First-principles data

Compound  Space group  System  Method  Result  observed
PdFe2  Fmmm  -  GGA-PBE  mass density 9.105 g/cm³; average nearest-neighbor distance 2.616 Å; unit-cell parameter b 3.750 Å; mean distance d_avg of the 8 nearest atoms from the Pd site 2.667 Å  -
ordered HfSn0.5Ge0.5O4  Cm  -  r2SCAN meta-GGA  mass density 6.952 g/cm³; average nearest-neighbor distance 1.917 Å; lattice constant a 12.62 Å; unit-cell parameter b 3.919 Å; lattice constant c 6.807 Å; conventional unit cell angle β 106.3 degrees  -
TaMoS3Se  P3m1  -  r²SCAN+D3(BJ)  mass density 6.490 g/cm³; average nearest-neighbor distance 2.455 Å; lattice constant a 3.281 Å; lattice constant c 12.41 Å; mean distance d_avg of the 6 nearest atoms from the Mo site 2.473 Å  -
ordered TiSi0.5Ge0.5O4  Imm2  -  r2SCAN meta-GGA  mass density 4.723 g/cm³; average nearest-neighbor distance 1.838 Å; lattice constant a 6.253 Å; unit-cell parameter b 6.294 Å; lattice constant c 5.797 Å; mean distance d_avg of the 6 nearest atoms from the Ti site 1.950 Å  -
ZrNbSi4  Amm2  -  GGA-PBEsol  mass density 5.302 g/cm³; average nearest-neighbor distance 2.539 Å; lattice constant a 3.623 Å; unit-cell parameter b 3.604 Å; lattice constant c 14.22 Å; mean distance d_avg of the 10 nearest atoms from the Zr site 2.770 Å  -
WCoAl10  R-3  -  GGA-PBEsol  mass density 4.775 g/cm³; average nearest-neighbor distance 2.666 Å; lattice constant a 4.875 Å; lattice constant c 25.98 Å; mean distance d_avg of the 12 nearest atoms from the W site 2.770 Å  -
YReSi  P4/nmm  -  GGA-PBEsol  mass density 9.053 g/cm³; average nearest-neighbor distance 2.653 Å; lattice constant a 3.908 Å; lattice constant c 7.283 Å; mean distance d_avg of the 4 nearest atoms from the Re site 2.523 Å  -
Rb2ScTa2O8  P4/mmm  -  GGA-PBE  mass density 5.380 g/cm³; average nearest-neighbor distance 2.267 Å; lattice constant a 3.839 Å; lattice constant c 14.78 Å; mean distance d_avg of the 8 nearest atoms from the Rb site 3.206 Å  -
NiSn4  Ccce  -  GGA-PBEsol  mass density 7.981 g/cm³; average nearest-neighbor distance 2.690 Å; lattice constant a 6.248 Å; unit-cell parameter b 11.39 Å; lattice constant c 6.239 Å; mean distance d_avg of the 8 nearest atoms from the Ni site 2.699 Å  -
ScHg3C  Pm-3m  -  DFT-LDA  mass density 11.36 g/cm³; average nearest-neighbor distance 2.482 Å; lattice constant a 4.584 Å; mean distance d_avg of the 2 nearest atoms from the Hg site 2.292 Å  -
CoPtPdNi  Cmmm  -  GGA-PBE  mass density 12.94 g/cm³; average nearest-neighbor distance 2.567 Å; lattice constant a 7.505 Å; unit-cell parameter b 10.67 Å; lattice constant c 2.686 Å; mean distance d_avg of the 12 nearest atoms from the Co site 2.648 Å  -
W2NbCN2  Cm  Cm order with 56% unlike pairs  r2SCAN meta-GGA  mass density 12.36 g/cm³; average nearest-neighbor distance 2.044 Å; lattice constant a 10.35 Å; unit-cell parameter b 5.747 Å; lattice constant c 5.188 Å; conventional unit cell angle β 119.3 degrees  -
Pb2SnHfO6  R3m  -  GGA-PBEsol  mass density 9.610 g/cm³; average nearest-neighbor distance 2.118 Å; lattice constant a 5.795 Å; lattice constant c 14.39 Å  -
ordered Sn0.5Ge0.5S  R-3m  -  GGA-PBEsol  mass density 4.982 g/cm³; average nearest-neighbor distance 2.737 Å; lattice constant a 3.908 Å; lattice constant c 19.31 Å; mean distance d_avg of the 6 nearest atoms from the S site 2.773 Å  -
fluorite titanium dioxide  Fm-3m  -  GGA-PBE  mass density 4.701 g/cm³; average nearest-neighbor distance 2.093 Å; lattice constant a 4.832 Å; mean distance d_avg of the 8 nearest atoms from the Ti site 2.093 Å  TiO2 (tetragonal 4/mmm): density 4250 kg/m³ (single crystal)
MoReS4  Cm  -  r²SCAN+D3(BJ)  mass density 6.406 g/cm³; average nearest-neighbor distance 2.381 Å; lattice constant a 12.37 Å; unit-cell parameter b 3.151 Å; lattice constant c 5.522 Å; conventional unit cell angle β 98.62 degrees  -
TiSnS3Se  P3m1  -  rVV10  mass density 4.174 g/cm³; average nearest-neighbor distance 2.553 Å; lattice constant a 3.634 Å; lattice constant c 11.89 Å; mean distance d_avg of the 6 nearest atoms from the Ti site 2.543 Å  -
MgGeO2  Amm2  -  rev-vdW-DF2  mass density 4.530 g/cm³; average nearest-neighbor distance 2.001 Å; lattice constant a 3.027 Å; unit-cell parameter b 3.100 Å; lattice constant c 10.07 Å; mean distance d_avg of the 5 nearest atoms from the Ge site 2.149 Å  -
Te (tellurium)  Cmmm  -  GGA-PBEsol  mass density 6.797 g/cm³; average nearest-neighbor distance 3.138 Å; lattice constant a 4.321 Å; unit-cell parameter b 4.598 Å; lattice constant c 3.138 Å; shortest Te–X distance (X any atom) 3.138 Å  Te (metallic, P3121): density 6.25 g/cm³ (293 K)
ordered In0.5Ga0.5N  P3m1  -  GGA-PBE  mass density 6.345 g/cm³; average nearest-neighbor distance 2.017 Å; lattice constant a 3.398 Å; lattice constant c 5.562 Å; Ga-site bond distance averaged over the first neighbor shell 1.946 Å  -
Fe4Co3Ni  P4/mmm  P4/mmm order with 33% unlike pairs  GGA-PBE  mass density 8.284 g/cm³; average nearest-neighbor distance 2.458 Å  -
FeCo  P-6m2  -  GGA-PBEsol  mass density 9.707 g/cm³; average nearest-neighbor distance 2.386 Å; lattice constant a 2.422 Å; lattice constant c 3.867 Å; mean distance d_avg of the 6 nearest atoms from the Fe site 2.386 Å  FeCo (wairauite, Pm-3m): density 8.23 g/cm³ (calculated from X-ray cell)
AsMnO3  I4mm  -  rev-vdW-DF2  mass density 4.984 g/cm³; average nearest-neighbor distance 1.893 Å; lattice constant a 5.111 Å; lattice constant c 9.072 Å; mean distance d_avg of the 4 nearest atoms from the As site 2.120 Å  -
Si  R-3m  at 10 GPa  GGA-PBE  mass density 3.110 g/cm³; average nearest-neighbor distance 2.465 Å; shortest Si–X distance (X any atom) 2.465 Å  Si (α) at ambient pressure: density 2.33 g/cm³ (298 K)
HfPt3SSe7  Pm  -  PBE+D3(BJ)  mass density 8.810 g/cm³; average nearest-neighbor distance 2.507 Å; lattice constant a 6.273 Å; unit-cell parameter b 3.707 Å; lattice constant c 10.93 Å; conventional unit cell angle β 91.29 degrees  -
Sr3SnI8  P3m1  -  rev-vdW-DF2  mass density 4.391 g/cm³; average nearest-neighbor distance 3.263 Å; lattice constant a 4.680 Å; lattice constant c 27.85 Å; mean distance d_avg of the 6 nearest atoms from the Sr site 3.273 Å  -
Ag2CdPb  Pmm2  -  GGA-PBE  mass density 9.988 g/cm³; average nearest-neighbor distance 3.013 Å; lattice constant a 3.327 Å; unit-cell parameter b 4.927 Å; lattice constant c 5.431 Å; mean distance d_avg of the 12 nearest atoms from the Pb site 3.189 Å  -
Fe3Se4 (triiron tetraselenide)  C2/m  AFM, alternating (010) planes  GGA-PBEsol  mass density 7.663 g/cm³; average nearest-neighbor distance 2.346 Å  Fe3Se4 (monoclinic, pseudo NiAs type, C2/m): density 6.52 g/cm³ (powder, 293 K, X-ray density from cell, neutron diffraction)
SnCuO2  Pm  -  PBE+D3(BJ)  mass density 6.327 g/cm³; average nearest-neighbor distance 2.079 Å; lattice constant a 3.838 Å; unit-cell parameter b 3.369 Å; lattice constant c 4.361 Å; conventional unit cell angle β 94.22 degrees  -
InGaCuO4  R3m  -  GGA-PBEsol  mass density 6.392 g/cm³; average nearest-neighbor distance 1.972 Å; lattice constant a 3.381 Å; lattice constant c 24.58 Å; mean distance d_avg of the 4 nearest atoms from the Cu site 1.972 Å  -
CuPt-type In0.5Ga0.5P  -  -  r2SCAN meta-GGA  mass density 4.459 g/cm³; average nearest-neighbor distance 2.409 Å; lattice constant a 4.013 Å; lattice constant c 19.74 Å; mean distance d_avg of the 4 nearest atoms from the P site 2.463 Å  -
Au2Pd2SnSb  Pmm2  -  GGA-PBEsol  mass density 11.20 g/cm³; average nearest-neighbor distance 2.668 Å; lattice constant a 4.437 Å; unit-cell parameter b 4.850 Å; lattice constant c 11.67 Å; mean distance d_avg of the 4 nearest atoms from the Pd site 2.702 Å  -